| compound | space group | case | functional | result | experiment |
|---|---|---|---|---|---|
| Al$_{2}$NbHf$_{3}$C$_{2}$ | P3m1 | - | SOGGA | E$_{form}$ -0.70 eV per atom | - |
| Zn$_{2}$CaBaGe$_{2}$ | P$\bar{3}$m1 | in the BaCaZn$_{2}$Sn$_{2}$ lattice | BEEF-vdW | DOS within ~0.2 eV of E$_{F}$ 0.167 states/eV per atom | - |
| delta-SnAu | P6$_{3}$/mmc | uniaxially strained by +1% along [0001] | DFT (PBEsol) | calculated band gap E$_{g}$ 0.00 eV | unstrained SnAu (B8_1, P63/mmc): band gap = 0 eV (a metal, no gap) |
| Mg3Se2Te | I-4m2 | - | DFT (PBEsol) | ρ 3.493 g/cm^3; average nearest-neighbor distance 2.617 Å; unit cell dimension a 4.330 Å; lattice constant c 18.18 Å; average distance from the Mg site to its 4 nearest neighbors 2.645 Å | - |
| LuCsTeSe | R3m | - | DFT (r2SCAN) | static relative permittivity 11.8 | - |
| ordered In$_{0.8}$Al$_{0.2}$N | Imm2 | - | HISS | average electron effective mass 0.16 m₀ | - |
| MgSrO$_{2}$ | P3$_{1}$21 | - | DFT (r2SCAN) | mean atomic volume 15.3 A^3/atom | - |
| GaAuSrBa | R3m | - | DFT (PBEsol) | mean atomic volume 36.2 A^3/atom | - |